At the LDA level, Mg3ZnSeS2Te [C2] (remark: doubtful: it includes the strain energy of another functional's geometry) shows an energy relative to the Pmm2 order with 57% unlike pairs of -2.581 meV/atom.